1. Ti7PtAg4 (space group C2/m): r2SCAN meta-GGA electronic DOS in a window of about ±0.4 eV centered on the Fermi energy 0.876 states/eV per atom, spin polarisation near the Fermi level 16.85 %, maximum site-projected spin moment 0.764 Bohr magnetons
2. orthorhombic Zr3TiNb2Sn2Pb (space group Amm2): r2SCAN meta-GGA electronic DOS in a window of about ±0.4 eV centered on the Fermi energy 0.874 states/eV per atom, mixing energy relative to Zr3Ti3Sn2Pb and Zr3Nb3Sn2Pb in the P-62m structure -16.77 meV per atom
3. MnP-type platinum silicide: HSE06 hybrid DFT electronic DOS in a window of about ±0.4 eV centered on the Fermi energy 0.187 states/eV per atom
4. tetragonal Y2Cu7Al (space group P-4m2), neutral Cu vacancy (V_{Cu}) (site 2 of 5), cell size N_atoms = 40: SOGGA11 electronic DOS in a window of about ±0.4 eV centered on the Fermi energy 0.529 states/eV per atom
5. hexagonal Zr5Ge3N (space group P63/mcm), Hf-for-Zr substitution (Hf_{Zr}) (8-fold site), 3.33% Hf doping: HISS electronic DOS in a window of about ±0.4 eV centered on the Fermi energy 0.316 states/eV per atom
6. tetragonal Sr2Ag3AlSn4 (space group P-4m2): OFR2 (remark: doubtful) electronic DOS in a window of about ±0.4 eV centered on the Fermi energy 0.264 states/eV per atom
7. tetragonal Fe5Si3 (space group I4/mcm), Ga-for-Si substitution (Ga_{Si}) (next to 8 Fe and 2 Si), 1 in every 12 substituted: DFT (PBEsol) electronic DOS in a window of about ±0.4 eV centered on the Fermi energy 0.870 states/eV per atom, spin polarisation near the Fermi level -33.51 %, total magnetization of the cell 30.94 Bohr magnetons, maximum site-projected spin moment 1.867 Bohr magnetons
8. B2 CaPd, neutral Pd vacancy (V_{Pd}), cell size N_atoms = 32: r2SCAN meta-GGA electronic DOS in a window of about ±0.4 eV centered on the Fermi energy 0.352 states/eV per atom